First-principles data

- Ce8MnS17 in C2/m: DFT-r2SCAN Vzz(Mn) 0.87 ×10²¹ V/m², Mn quadrupolar asymmetry parameter ηQ 0.32, magnitude of CQ(Mn) 6.91 MHz, highest-frequency Mn NQR line 2.03 MHz
- Ag₂Au in #63: DFT-r2SCAN Vzz(Ag) -0.49 ×10²¹ V/m², Ag quadrupolar asymmetry parameter ηQ 0.98